DFT results

r2SCAN meta-GGA run on BAs (F-43m) with 6.25% of the B atoms replaced by Zn (2.3×10²¹ cm⁻³), periodically doped with neutral impurities, r2SCAN cell parameters from before doping, excluding SOC (remark: the same calculation in HSE06 missed its lab check; the mass is rough, as the band is strongly mixed) finished: optical effective mass of the holes = 0.394 m_e, unscreened plasma energy = 2.82 eV
r²SCAN on r²SCAN+rVV10 geometries run on 2H-phase WSe2 (P63/mmc) with 12.5% substitution of V for W (dopant density 2.0×10²¹ cm⁻³), bulk layered compound, periodic impurities in the neutral charge state, lattice vectors from r2SCAN+rVV10 before doping, SOC off (remark: the same calculation in HSE06 missed its lab check; the mass is rough, as the band is strongly mixed; the sampled k-points may miss some valleys) finished: optical effective mass of the holes = 1.05 m_e, unscreened plasma energy = 1.63 eV
HSE06 on r²SCAN geometries run on 1.4×10²¹ cm⁻³ Mg-doped InAlP2 (P-4m2 host, Al-site dopant fraction 12.5%), ordered alloy, neutral dopants in a periodic supercell, undoped r2SCAN lattice parameters, without SOC (remark: this method missed its lab check) finished: optical effective mass of the holes = 0.687 m_e, unscreened plasma energy = 1.65 eV
r²SCAN on r²SCAN+rVV10 geometries run on Zn-substituted γ-InSe (R3m, 6.25% Zn on the In site, 1.1×10²¹ cm⁻³), bulk van der Waals crystal, ordered neutral dopants on the site next to 3 Se and 1 In in the layer's lower half along z, lattice fixed at undoped-host r2SCAN+rVV10 values, 3m site, without spin-orbit coupling (remark: the same calculation in HSE06 missed its lab check; another form is close in energy, and other methods may prefer it; the mass is rough, as the band is strongly mixed) finished: optical effective mass of the holes = 0.675 m_e, unscreened plasma energy = 1.47 eV